Ni$_3$Si (nickel silicide) [#221], Hf replacing Si
functional: RPBE on r2SCAN geometries
remark: not checked against measurements
solution energy (against bulk Hf and bulk Si): 0.40 eV

Al$_2$SiO$_5$ glass, one Ne atom, at one cell's lowest site, centred 2.59 Å from the nearest atom of the undisturbed glass, closest contact Ne to O 2.64 Å
functional: r2SCAN on r2SCAN+rVV10 geometries
remark: not checked against measurements; a learned potential made the glass
solution energy (from the free gas, negative if bound): 0.06 eV